First-principles data

r2SCAN meta-GGA predicts that a Ga atom (bonded to 4 O; 3.14 Å from the defect) at interstitial H (charge -1; as a hydroxyl; nearest metals Ga at 2.5 Å, Ga at 2.6 Å, In at 2.8 Å, In at 3.0 Å and In at 3.1 Å) in amorphous In-Ga oxide (In:Ga = 1:2) (remark: not checked against measurements; a learned potential made the glass; metals trap two of the electrons, and in HSE06 such forms are almost never as stable as charge +1; includes a lasting rearrangement of the glass; without the cell's charged background, about 0.2 eV higher per unit of positive charge; with the core hole its sign may differ) has a Ga 1s binding energy shift in the initial-state approximation, relative to the Ga mean in the pristine film of 0.09 eV and an initial-state Ga 1s core-level binding energy shift relative to the same atom in the defect-free structure of 0.25 eV. r2SCAN meta-GGA gives a Ga atom (bonded to 5 O; 2.77 Å from the defect) at an O vacancy (charge 0; the missing O was bonded to 3 Ga; nearest metals Ga at 1.5 Å, Ga at 1.6 Å, Ga at 2.8 Å, Ga at 3.1 Å and Ga at 3.7 Å) in amorphous Ga-Zn mixed oxide with a molar Ga-to-Zn ratio of 5:1 (remark: not checked against measurements; a learned potential made the glass; with the core hole its sign may differ) a Ga 1s binding energy shift in the initial-state approximation, relative to the Ga mean in the pristine film of 0.54 eV and an initial-state Ga 1s core-level binding energy shift relative to the same atom in the defect-free structure of 0.22 eV. r2SCAN meta-GGA predicts that a Ga atom (bonded to 4 O; 3.21 Å from the defect) at interstitial H (charge -1; as a hydroxyl; nearest metals Ga at 2.7 Å, Ga at 2.7 Å, In at 2.8 Å, In at 2.8 Å and Ga at 3.2 Å) in amorphous In-Ga mixed oxide with a molar In-to-Ga ratio of 3:1 (remark: not checked against measurements; a learned potential made the glass; metals trap two of the electrons, and in HSE06 such forms are almost never as stable as charge +1; includes a lasting rearrangement of the glass; without the cell's charged background, about 0.2 eV higher per unit of positive charge; with the core hole its sign may differ) has a Ga 1s binding energy shift in the initial-state approximation, relative to the Ga mean in the pristine film of -0.04 eV and an initial-state Ga 1s core-level binding energy shift relative to the same atom in the defect-free structure of -0.01 eV. r2SCAN meta-GGA predicts that a Ga atom (bonded to 5 O; to 4 O without the defect; 3.02 Å from the defect) at an O vacancy with one H 3.9 Å away (charge -1; as H on metal; the missing O was bonded to 1 In and 2 Ga; the metals nearest to the vacant site are In at 1.4 Å, Ga at 1.7 Å, Zn at 2.2 Å, Ga at 2.8 Å and Zn at 3.6 Å) in amorphous In-Ga-Zn-O (In:Ga:Zn = 1:2:1) (remark: not checked against measurements; a learned potential made the glass; metals trap two of the electrons, and in HSE06 such forms are almost never as stable as charge +1; without the cell's charged background, about 0.2 eV higher per unit of positive charge; with the core hole its sign may differ) has a Ga 1s binding energy shift in the initial-state approximation, relative to the Ga mean in the pristine film of 0.00 eV and an initial-state Ga 1s core-level binding energy shift relative to the same atom in the defect-free structure of 0.18 eV. r2SCAN meta-GGA predicts that a Ga atom (bonded to 5 O; to 4 O without the defect; 3.93 Å from the defect) at an O vacancy (charge 0; the missing O was bonded to 3 In and 1 Ga; nearest metals In at 1.9 Å, In at 2.1 Å, In at 2.4 Å, Ga at 2.4 Å and Ga at 3.7 Å) in amorphous In-Ga-Zn-O (In:Ga:Zn = 3:2:1) (remark: not checked against measurements; a learned potential made the glass; it may ionize in a larger cell; with the core hole its sign may differ) has a Ga 1s binding energy shift in the initial-state approximation, relative to the Ga mean in the pristine film of -0.33 eV and an initial-state Ga 1s core-level binding energy shift relative to the same atom in the defect-free structure of -0.15 eV. r2SCAN meta-GGA predicts that a Ga atom (bonded to 4 O; 2.50 Å from the defect) at an O vacancy (charge +2; the missing O was bonded to 3 Ga; nearest metals Ga at 1.8 Å, Ga at 2.5 Å, Ga at 2.5 Å, Ga at 2.5 Å and Ga at 3.1 Å) in amorphous Ga2O3 (a-Ga2O3) (remark: not checked against measurements; a learned potential made the glass; includes a lasting rearrangement of the glass; without the cell's charged background, about 0.2 eV higher per unit of positive charge; with the core hole its sign may differ) has a Ga 1s binding energy shift in the initial-state approximation, relative to the Ga mean in the pristine film of 0.32 eV and an initial-state Ga 1s core-level binding energy shift relative to the same atom in the defect-free structure of 0.28 eV. r2SCAN meta-GGA predicts that a Ga atom (bonded to 4 O; 3.40 Å from the defect) at an O vacancy holding one H (charge +1; as H on metal; the missing O was bonded to 2 Ga and 1 Zn; nearest metals Zn at 1.7 Å, Ga at 1.8 Å, Ga at 3.1 Å, Ga at 3.3 Å and Ga at 3.3 Å) in amorphous Ga-Zn mixed oxide with a molar Ga-to-Zn ratio of 2:1 (remark: not checked against measurements; a learned potential made the glass; without the cell's charged background, about 0.2 eV higher per unit of positive charge; with the core hole its sign may differ) has a Ga 1s binding energy shift in the initial-state approximation, relative to the Ga mean in the pristine film of 0.36 eV and an initial-state Ga 1s core-level binding energy shift relative to the same atom in the defect-free structure of -0.04 eV. r2SCAN meta-GGA gives a Ga atom (with a share of the trapped electrons; neighbours O at 1.85, 1.96 and 2.06 Å; nearest metal Ga at 2.49 Å; 1.22 Å from the defect) at an O vacancy (charge 0; the missing O was bonded to 2 Ga and 2 Zn; nearest metals Ga at 1.2 Å, Ga at 1.6 Å, Zn at 2.4 Å, Zn at 2.4 Å and Zn at 3.4 Å) in amorphous Ga-Zn mixed oxide with a molar Ga-to-Zn ratio of 1:1 (remark: not checked against measurements; a learned potential made the glass; with the core hole its sign may differ) a Ga 1s binding energy shift in the initial-state approximation, relative to the Ga mean in the pristine film of 0.41 eV and an initial-state Ga 1s core-level binding energy shift relative to the same atom in the defect-free structure of 0.32 eV. r2SCAN meta-GGA gives a Ga atom (bonded to 6 O; 3.98 Å from the defect) at an O vacancy (charge +2; the missing O was bonded to 3 Ga; nearest metals Ga at 2.4 Å, Ga at 2.8 Å, Ga at 2.9 Å, Ga at 3.2 Å and Ga at 3.3 Å) in amorphous In-Ga-Zn oxide (In:Ga:Zn = 1:4:1) (remark: not checked against measurements; a learned potential made the glass; includes a lasting rearrangement of the glass; without the cell's charged background, about 0.2 eV higher per unit of positive charge; with the core hole its sign may differ) a Ga 1s binding energy shift in the initial-state approximation, relative to the Ga mean in the pristine film of 0.13 eV and an initial-state Ga 1s core-level binding energy shift relative to the same atom in the defect-free structure of 0.18 eV. r2SCAN meta-GGA predicts that a Ga atom (bonded to 4 O; 3.31 Å from the defect) at an O vacancy (charge +2; the missing O was bonded to 2 In, 1 Ga and 1 Zn; nearest metals In at 2.1 Å, Ga at 2.2 Å, In at 2.3 Å, Zn at 2.6 Å and In at 3.2 Å) in amorphous In-Ga-Zn-O (In:Ga:Zn = 2:3:1) (remark: not checked against measurements; a learned potential made the glass; without the cell's charged background, about 0.2 eV higher per unit of positive charge; with the core hole its sign may differ) has a Ga 1s binding energy shift in the initial-state approximation, relative to the Ga mean in the pristine film of 0.26 eV and an initial-state Ga 1s core-level binding energy shift relative to the same atom in the defect-free structure of 0.01 eV. r2SCAN meta-GGA gives a Ga atom (bonded to 4 O; 3.00 Å from the defect) at an O vacancy with one H 3.8 Å away (charge -1; as H on metal; the missing O was bonded to 2 Ga and 1 Zn; the metals nearest to the vacant site are Zn at 1.7 Å, Ga at 1.8 Å, Zn at 2.1 Å, Zn at 2.4 Å and Zn at 2.8 Å) in amorphous Ga-Zn mixed oxide with a molar Ga-to-Zn ratio of 1:2 (remark: not checked against measurements; a learned potential made the glass; metals trap two of the electrons, and in HSE06 such forms are almost never as stable as charge +1; without the cell's charged background, about 0.2 eV higher per unit of positive charge; with the core hole its sign may differ) a Ga 1s binding energy shift in the initial-state approximation, relative to the Ga mean in the pristine film of -0.07 eV and an initial-state Ga 1s core-level binding energy shift relative to the same atom in the defect-free structure of -0.03 eV. r2SCAN meta-GGA gives a Ga atom (bonded to 4 O; to 5 O without the defect; 2.31 Å from the defect) at an O vacancy with one H 3.0 Å away (charge -1; as H on metal; the missing O was bonded to 1 In, 1 Ga and 1 Zn; the metals nearest to the vacant site are Zn at 1.6 Å, In at 2.0 Å, Ga at 2.5 Å, Zn at 3.1 Å and Zn at 3.5 Å) in amorphous InGaZnO4 (cooled at 270 K/ps) (remark: not checked against measurements; a learned potential made the glass; it may ionize in a larger cell; metals trap two of the electrons, and in HSE06 such forms are almost never as stable as charge +1; includes a lasting rearrangement of the glass; without the cell's charged background, about 0.2 eV higher per unit of positive charge; with the core hole its sign may differ) a Ga 1s binding energy shift in the initial-state approximation, relative to the Ga mean in the pristine film of -0.17 eV and an initial-state Ga 1s core-level binding energy shift relative to the same atom in the defect-free structure of 0.03 eV.